Computed values

We ran r²SCAN on a RhRu5(010) slab (Cm) (4.0 Å film) and found that its density of states N(E) averaged over approximately EF ± 0.2 eV is 1.488 states/eV per atom.
When the (10-10) surface of U2Ni3Al (P63/mmc) (4.5 Å film) is calculated with LDA, the density of states N(E) averaged over approximately EF ± 0.2 eV is 2.276 states/eV per atom, the degree of spin polarisation around EF is 34.41 % and the largest local spin magnetic moment μ_spin is 1.492 μ_B.
When a Co4IrRu(010) slab (Amm2) (3.9 Å film) is calculated with r²SCAN, the density of states N(E) averaged over approximately EF ± 0.2 eV is 1.033 states/eV per atom, the degree of spin polarisation around EF is -41.01 % and the largest local spin magnetic moment μ_spin is 2.095 μ_B.
We ran PBEsol on the (010) surface of Ni5Ge (Cmmm) (15.5 Å film) and found that its density of states N(E) averaged over approximately EF ± 0.2 eV is 1.233 states/eV per atom, its degree of spin polarisation around EF is -34.91 % and its largest local spin magnetic moment μ_spin is 0.263 μ_B.
We ran v2-sregTM on a Pt3Si6Ti(11-20) slab (P3m1) (7.6 Å film) and found that its density of states N(E) averaged over approximately EF ± 0.2 eV is 0.447 states/eV per atom.
We ran HSE06 on TbPo (Fm-3m) and found that its density of states N(E) averaged over approximately EF ± 0.2 eV is 0.575 states/eV per atom, its degree of spin polarisation around EF is 13.62 % and its largest local spin magnetic moment μ_spin is 6.142 μ_B.
We ran LDA on an As3Mo2(001) slab (P21/m) (8.6 Å film) and found that its density of states N(E) averaged over approximately EF ± 0.2 eV is 0.759 states/eV per atom.
When a Mn6Nb7(10-11) slab (R-3m) (8.4 Å film) is calculated with r²SCAN, the density of states N(E) averaged over approximately EF ± 0.2 eV is 0.889 states/eV per atom, the degree of spin polarisation around EF is -0.75 % and the largest local spin magnetic moment μ_spin is 3.992 μ_B.
We ran TM on Al2C2V3W (P3m1) and found that its density of states N(E) averaged over approximately EF ± 0.2 eV is 0.545 states/eV per atom.
When Ca2In3 (Fdd2) is calculated with HSE06, the density of states N(E) averaged over approximately EF ± 0.2 eV is 0.361 states/eV per atom.
When a nickel germanide(10-10) slab (P6/mmm) (14.3 Å film) is calculated with r²SCAN, the density of states N(E) averaged over approximately EF ± 0.2 eV is 0.602 states/eV per atom.
When La5PtZn4 (P4/mmm) is calculated with HSE06, the density of states N(E) averaged over approximately EF ± 0.2 eV is 0.744 states/eV per atom.
We ran PBEsol on a Hf3Mg3Zr(0001) slab (P63/m) (9.9 Å film) and found that its density of states N(E) averaged over approximately EF ± 0.2 eV is 0.967 states/eV per atom.
When a (11-20) film of LaAg2Zn (about 11 Å thick (on the ordered crystal's own axes), with Cu for the outermost Ag) is calculated with r²SCAN, the density of states N(E) averaged over approximately EF ± 0.2 eV is 0.726 states/eV per atom.
When a CuLaZr(001) slab (Cmcm) (7.4 Å film) is calculated with HSE06, the density of states N(E) averaged over approximately EF ± 0.2 eV is 1.002 states/eV per atom.
When an AlMn2W(110) slab (Fm-3m) (8.3 Å film) is calculated with r²SCAN, the density of states N(E) averaged over approximately EF ± 0.2 eV is 0.462 states/eV per atom, the degree of spin polarisation around EF is -73.54 % and the largest local spin magnetic moment μ_spin is 3.002 μ_B.